Calculated properties

| crystal | space group | case | method | remark | result |
|---|---|---|---|---|---|
| amorphous Ga-Zn oxide (Ga:Zn = 1:5) | - | O atom (of a hydroxyl; neighbours Zn at 1.97 Å (which has 4 O), Zn at 2.05 Å (4 O), Zn at 2.06 Å (4 O); H at 0.980 Å; 0.98 Å from the defect) at interstitial H (charge -1; as a hydroxyl; nearest metals Zn at 2.5 Å, Zn at 2.6 Å, Zn at 2.7 Å, Zn at 3.0 Å and Zn at 3.0 Å) | LAK on r2SCAN geometries | such values missed their lab check; a learned potential made the glass; it may ionize in a larger cell; metals trap two of the electrons, and in HSE06 such forms are almost never as stable as charge +1 | electric quadrupole coupling constant C_Q of the O-17 nucleus -5.74 MHz; asymmetry parameter η of the electric field gradient tensor 0.23 |
| gadolinium-doped wurtzite GaN (50% of cation sites) | - | fully relaxed, one Ga$_{24}$Gd$_{24}$N$_{48}$ SQS, uniform switching through the layered hexagonal (P6_3/mmc) structure | r2SCAN+rVV10 | 4f levels left out | volume per cation at the transition state 29.09 Å3; c/a ratio at the transition state 1.340; calculated E$_g$ (at the transition state) 1.40 eV |
| the reaction CH2OH* → CHOH* + H* on Si-terminated tetragonal MoSi2(112) | - | - | r2SCAN+rVV10//rev-vdW-DF2 | not checked against measurements; the surface itself rearranges | surface reaction energy ΔE, each adsorbate in its own cell 0.16 eV |
| monoclinic As2Se3 | P21/c | Mo on As's site, on the 4e site with 3 Se neighbours at a mean 2.43 Å | r2SCAN+rVV10 | - | shortest Mo–Se bond length, q = -1 2.51 Å; off-centre displacement of the Mo atom at charge -1 0.70 Å; shortest Mo–As bond length, q = -2 2.42 Å; off-centre displacement of the Mo atom at charge -2 0.60 Å |
| bixbyite In$_2$O$_3$ | - | copper at an interstitial site, charge +1, defect conc. 1E20 cm-3, w/o free-carrier scattering | PBEsol (partly with r2SCAN force constants) + T-matrix and Boltzmann transport | the same calculation in r2SCAN missed its lab check on dopants that give free carriers; the defect's scattering is probably a little low; rough, as an atom is too loosely held to be harmonic | lattice thermal conductivity κ$_L$ at 200 K 9.09 W/(m·K); lattice thermal conductivity κ$_L$ at 400 K 5.57 W/(m·K); lattice thermal conductivity κ$_L$ at 600 K 4.22 W/(m·K) |
| free pair of neutral cadmium atoms | - | spin treatment: unrestricted, state: lowest found | scalar-relativistic r2SCAN | - | ⟨S²⟩(R = 2.4 Å) 0.00; ⟨S²⟩(R = 2.6 Å) 0.00; ⟨S²⟩(R = 2.8 Å) 0.00; ⟨S²⟩(R = 3 Å) 0.00 |
| perovskite SrTiO3 | - | (111) film clamped to the lattice of SrVO3, space group P-1 | r2SCAN+rVV10 | not checked against measurements | mean distance between strontium and its coordinating neighbours 2.706 Å; shortest bond distance involving strontium 2.592 Å; effective coordination number of Sr 11.4; largest strontium shift from the ideal position 0.01 Å; mean distance between titanium and its coordinating neighbours 1.937 Å; shortest bond distance involving titanium 1.932 Å |
| organosilicate glass (SiCOH) with CH3/Si = 1/3 (Si$_{30}$C$_{10}$O$_{55}$H$_{30}$ model) | - | one CH4 molecule, guest at the transition state in a single cell's bottleneck, centred 1.74 Å from the closest atom of the undisturbed network, shortest nonbonded contact H···H = 2.02 Å | r2SCAN+rVV10 | the glass is a bond-switching model | 7th highest harmonic eigenfrequency of the guest with the glass immobilised 1330 cm-1; 8th highest harmonic eigenfrequency of the guest with the glass immobilised 1320 cm-1; 9th highest harmonic eigenfrequency of the guest with the glass immobilised 1310 cm-1; 10th highest harmonic eigenfrequency of the guest with the glass immobilised 280 cm-1; 11th highest harmonic eigenfrequency of the guest with the glass immobilised 220 cm-1; 12th highest harmonic eigenfrequency of the guest with the glass immobilised 190 cm-1 |
| clean wurtzite ZnO(10-10) surface | - | reaction Zn(OCH3)* + CH3OH(g) → Zn(OCH3)2* + H* (on O) at a top Zn atom (originally bonded to 3 O), cell area 1.34 nm² | rev-vdW-DF2//r2SCAN+rVV10 | not checked against measurements; a state may be metastable | ligand uptake energy (negative = exothermic) -1.36 eV |
| H_i point defect near the interface of a-Al$_2$O$_3$ on a-InGaZn$_4$O$_7$ | - | site in a-InGaZn$_4$O$_7$ at 1.7 Å from interface no. 2, bound to 1 O in the +1 state and to 2 Zn in the -1 state | HSE06 hybrid DFT | one site in one model | total spin moment in charge state 0 1 μB; Q(H) from IAO analysis, charge state 0 -0.06 e; largest local magnetic moment by Hirshfeld analysis, on H, charge state 0 0.51 μB |
| the aqueous cleavage of the Al-N bond of [Al(OH)3-NH2]⁻ (a cluster model of AlN in an alkali) by HF | - | 3 further explicit waters, etchant at 1 mol/L, a path on which the metal first binds the new group | r2SCAN-D4/SMD//B3LYP-D4 | this method missed its lab check; the change with temperature is unreliable; the metal has fewer neighbors than in many solids, so may react far more easily than its film; the metal may hold too few waters; ωB97M-V's barriers on metals are below measured ones | log10 k (Eyring, per bond, k in s⁻¹, 80 °C, 1 M etchant) 11.0 |
| orthorhombic Ru2 Si1 | Pnma | (100)-oriented single crystal, current direction [010], completely diffuse boundary scattering at the surfaces | r2SCAN + a Boltzmann size-effect model | not checked against measurements; its bulk resistivity comes from a calculation that missed its lab check | ρ(295 K) of a square wire, w = h = 5 nm 40.1 uOhm cm; ρ(295 K) of a square wire, w = h = 10 nm 32.8 uOhm cm; ρ(295 K) of a square wire, w = h = 20 nm 29.2 uOhm cm |
| Ge(001)-2×1:H (otherwise fully H-covered) at −3.0% in-plane strain | - | reaction Cl* + H* → HCl(g) (recombinative desorption; both atoms leave one Ge atom) with both atoms from the first of two neighbouring top atoms that aren't dimerised (GeH-Cl and GeH-H), surface supercell of 2.41 nm² | transition-state theory on rev-vdW-DF2//r2SCAN+rVV10 | r2SCAN+rVV10 missed its lab check on barriers | log10 of the rate constant in s⁻¹ at 300 °C 0.3; log10 of the rate constant in s⁻¹ at 400 °C 2.4; log10 of the rate constant in s⁻¹ at 500 °C 3.8 |
| gas-phase reaction SiH3(NiPr2) + NH3 → SiH3(NH2) + HNiPr2 | - | - | PBE0-D3(BJ) | not checked against measurements | heat of reaction at 298 K (ΔH, negative if exothermic) -5.7 kJ mol⁻¹; entropy of reaction at 298 K and 1 bar 25 J/(mol K) |
| clean (110)-oriented GaAs surface | - | C atom (bonded to 3 H and C) of intact adsorbed EtSH, adsorption density 0.74 nm⁻² | r2SCAN on r2SCAN+rVV10 geometries | - | atoms-in-molecules (AIM) charge on C in the ground state 0.02 e; atoms-in-molecules (AIM) charge on C with the core vacancy present and its charge counted -1.11 e; number of electrons gained by the adsorbate on core-hole formation from Bader analysis, which overestimates the charge transfer 0.17 |
| oxygen vacancy in 1:1:2 amorphous In-Ga-Zn oxide (In:Ga:Zn cation ratio) | - | 162-atom model no. 1, E$_F$ = E$_{CBM}$, chemical potential from ½O$_2$ | DD-PBE0 | a learned potential made the glass; not checked against measurements; corrected for the glass's own relaxation | formation energy E^f[X^q] of the lowest-energy site, q = +2 3.33 eV |
| P substituting for Ta in amorphous Ta$_2$N | - | avg. over sites | PBEsol on r2SCAN geometries | not checked against measurements; a learned potential made the glass; only 2 sites gave a value; sites were chosen for an easy hop of the host's atom | activation barrier for a jump into an adjacent vacant Ta site 0.60 eV |
| water attack facilitated by H$_3$PO$_4$(aq) on the SiN_x model cluster Si(NH$_2$)$_2$F-N(SiH$_3$)$_2$ with rupture of the Si–N bond | - | associative pathway, 3 additional explicit waters, etchant concentration 1 mol/L | ωB97M-V/SMD//B3LYP-D4 | this method missed its lab check | electronic energy of the sixth intermediate relative to the separated reactants (adduct) -149.2 kJ/mol; electronic energy of the seventh transition state relative to the separated reactants (Si-N breaks) -121.8 kJ/mol; ΔE$_{elec}$ of the product complex vs. separated reactants -169.0 kJ mol⁻¹ |
| hexagonal La$_2$O$_3$ | - | manganese incorporated on the lanthanum sublattice, N↑ − N↓ equivalent to 2 μB at q = +4 and 1 μB at q = +3 | r2SCAN meta-GGA | the spin is unsure; may be a broken-symmetry spin state; one charge would lose its carrier to a band; from an extrapolated curve; such values missed their lab check | lattice relaxation energy in charge state +4, starting from the relaxed structure of charge state +3 0.50 eV; HR factor, q = +4, starting at the q = +3 geometry 20 |
| water attack facilitated by HF(aq) on the SiN_x model cluster Si(OH)$_3$-NH$_2$ with rupture of the Si–N bond | - | associative pathway, 3 additional explicit waters, etchant concentration 1 mol/L | PBE0-D3(BJ)/SMD//B3LYP-D4 | this method missed its lab check; another path, with a much lower barrier, may be taken instead; ωB97M-V's Si-N barriers are far below those from measured etch rates | effective activation Gibbs energy at 25 °C (maximum rise above the lowest preceding minimum, reactants included) 21.3 kJ mol⁻¹; log10 k (Eyring, per bond, k in s⁻¹, 25 °C, 1 M etchant) 9.1 |
| the gas-phase dissociation CH2=CF⁺ → CF⁺ + CH2 | - | parent molecule: 1-fluorovinyl radical | ωB97M-V//ωB97X-D3(BJ) | not checked against measurements | 0 K dissociation energy 5.78 eV |
| bare (110)-oriented tungsten surface | - | I atom (bonded to Hf, and to 3 W of the surface; one of 2 alike) of intact adsorbed HfI4, adsorption density 0.88 nm⁻² | RPBE ΔSCF on r2SCAN+rVV10 geometries | its lab check passed, but had no case like this; partly dissociated, with a bond stretched by over 18% | iodine 3d5/2 electron binding energy below the Fermi level after calibration against a single experimental peak 620.51 eV |
| dissociation of adsorbed COH into adsorbed CO and an adsorbed H atom on Si-terminated PtSi(011) (axes b < a < c) | - | - | rev-vdW-DF2 | the surface itself rearranges | O-H bond length in the transition state (breaking bond) 1.29 Å; TS imaginary mode frequency with a frozen slab (absolute value) 1224 cm-1; q$_{Bader}$(ads) at the TS -1.04 e; ΔZPE‡ (forward) -0.20 eV |
| gaseous Ge(OH)(dmamp) | - | name: (1-dimethylamino-2-methyl-2-propoxo)(hydroxo)germanium | ωB97M-V without VV10//ωB97X-D3(BJ) | - | dipole moment 3.96 D |